| crystal | space group | method | result |
|---|---|---|---|
| HfIrPt | Pnma | r2SCAN | net moment 0.00 μB/atom |
| Si: the Si(001) surface with 1 C, 2 Si and 2 H added, structure 682703 | - | PBEsol | energy from the start -3.50 eV |
| Li2PtH6 | Fm-3m | r2SCAN | volume 8.3 Å³/atom |
| UO₂Br₂ | Pmna | r2SCAN+rVV10 | net moment 0.00 μB/atom |